First-principles data

## Nb5Si3 in P63/mcm
DFT (PBE) results
density of states within about 0.4 eV of the Fermi level: 0.686 states/eV per atom

## MgMn₄S₆ in R3̄, No. 148, ε_biax = -1.2% in the (0001) plane
WC results
density of states within about 0.4 eV of the Fermi level: 0.583 states/eV per atom
spin polarisation near the Fermi level: -0.85 %
largest spin moment on one atom: 3.015 μB

## ReMoO₆ in P42₁2, No. 90, -3% equibiaxial strain in (100), other strain components zero
optB88-vdW results
density of states within about 0.4 eV of the Fermi level: 0.150 states/eV per atom

## NbSiC₂ in P3m1, No. 156
WC results
density of states within about 0.4 eV of the Fermi level: 0.320 states/eV per atom

## Ba₃TaTi₂O₉ in P4/mmm, No. 123, ε_biax = +1% in the (001) plane
WC results
density of states within about 0.4 eV of the Fermi level: 0.190 states/eV per atom

## NbWMo₂S₈ in Imm2, No. 44, ε_biax = +1% in the (010) plane
GFN1-xTB (tight binding) results
remark: doubtful: it relaxed to a cell whose proportions differ from the given one's by over 8%
density of states within about 0.4 eV of the Fermi level: 0.302 states/eV per atom
energy relative to the unstrained cell: 2.158 meV/atom
mean in-plane stress, positive in tension: 1.749 GPa

## ZrTi₂TaSi₈ in C222, No. 21
WC results
density of states within about 0.4 eV of the Fermi level: 0.287 states/eV per atom

## BaMo₆S₈ in R3̄, No. 148, ε_biax = -1.6% in the (0001) plane
DFT (PBEsol) results
remark: doubtful
density of states within about 0.4 eV of the Fermi level: 0.458 states/eV per atom

## TaZn₂ in P6₃/mmc, No. 194, +2% equibiaxial strain in (0001), other strain components zero
DFT (PBE) results
remark: doubtful
density of states within about 0.4 eV of the Fermi level: 0.519 states/eV per atom

## ordered W₀.₁₂₅Mo₀.₈₇₅N in P2/m, No. 10, ε_biax = -0.5% in the (100) plane
DFT (PBE) results
density of states within about 0.4 eV of the Fermi level: 0.473 states/eV per atom
energy relative to the unstrained cell: 1.220 meV/atom
mean in-plane stress, positive in tension: -3.677 GPa

## La₃Ti₂RuO₉ in P4/mmm, No. 123, at 16 GPa
DFT (r2SCAN) results
density of states within about 0.4 eV of the Fermi level: 0.313 states/eV per atom

## MgCo₃Ni₃Sn₆ in Cmm2, No. 35, +1.6% equibiaxial strain in (001), other strain components zero
DFT (PBEsol) results
density of states within about 0.4 eV of the Fermi level: 0.623 states/eV per atom
spin polarisation near the Fermi level: -8.09 %
largest spin moment on one atom: 0.507 μB
energy relative to the unstrained cell: 6.865 meV/atom
mean in-plane stress, positive in tension: 4.338 GPa

## platinum diantimonide in Pa3̄, No. 205, lattice parameters set to AuSb₂ values
DFT (PBE) results
remark: doubtful
density of states within about 0.4 eV of the Fermi level: 0.258 states/eV per atom

## ordered W₀.₆Mo₀.₄Si₂ in C2/m, No. 12, ε_[010] = +1%, uniaxial
DFT (PBE) results
density of states within about 0.4 eV of the Fermi level: 0.126 states/eV per atom

## WMo₂ReS₈ in Cm, No. 8, ε_[010] = -4.5%, uniaxial
optB88-vdW results
density of states within about 0.4 eV of the Fermi level: 0.203 states/eV per atom

## CaMg₄Ta in P6̄m2, No. 187
revPBE results
density of states within about 0.4 eV of the Fermi level: 0.829 states/eV per atom

## Co₂Ti₂NiCuAl₆ in Pmm2, No. 25
DFT (r2SCAN) results
density of states within about 0.4 eV of the Fermi level: 0.641 states/eV per atom

## Ta₂Si₂CGe₃ in Cmm2, No. 35, lattice parameters set to Pb₂Si₂CGe₃ values
r2SCAN+rVV10 results
density of states within about 0.4 eV of the Fermi level: 0.456 states/eV per atom

## Fe₇Ge₄ in P6̄m2, No. 187
rev-vdW-DF2 results
density of states within about 0.4 eV of the Fermi level: 0.905 states/eV per atom
spin polarisation near the Fermi level: -34.97 %
largest spin moment on one atom: 2.303 μB

## Sn₃Ge₂Pb₉ in R3m, No. 160
DFT (PBE) results
density of states within about 0.4 eV of the Fermi level: 0.302 states/eV per atom

## TaNb₅C₆ in P6̄m2, No. 187
DFT (PBEsol) results
density of states within about 0.4 eV of the Fermi level: 0.744 states/eV per atom

## Mo₂Ga₅ in P4/mbm, No. 127, sheared by +3.6% between the [100] and [001] axes
DFT (PBE) results
density of states within about 0.4 eV of the Fermi level: 0.489 states/eV per atom
energy relative to the unstrained cell: 2.183 meV/atom
shear stress: 1.326 GPa

## vanadium dioxide in I4/m, No. 87, FM
DFT (PBE) results
remark: doubtful: the average over energy may be far from the value at the Fermi level itself, and can even change the other way
density of states within about 0.4 eV of the Fermi level: 0.488 states/eV per atom
spin polarisation near the Fermi level: 93.16 %

## TiRuO4 in P-421m
DFT (r2SCAN) results
density of states within about 0.4 eV of the Fermi level: 0.470 states/eV per atom
shear modulus (Hill average): 100.9 GPa
Young's modulus (Hill average): 267.9 GPa
elastic constant C11: 325.7 GPa
elastic constant C12: 243.5 GPa
elastic constant C13: 211.2 GPa